formula & symmetry & functional & result \\
\hline
Ga$_{2}$AlAs$_{3}$ & I$\bar{4}$m2 & r2SCAN meta-GGA & lattice parameter along the a axis 4.014 angstrom; cell length c 16.98 angstrom; density 4.750 g/cm³; mean NN distance 2.454 angstrom; smallest first-neighbour distance of gallium 2.454 angstrom; maximum distance from Ga to its first-shell neighbors 2.459 angstrom \\
La$_{2}$P & Pnnm & r2SCAN meta-GGA & volume 33.6 Å³/atom \\